Crystal; Theory; Mean Bader charge (Co) [e]; Mean Bader charge (Nb) [e]; Mean Bader charge (Al) [e]
Heusler Co₂NbAl; r2SCAN; -1.32; 1.05; 1.59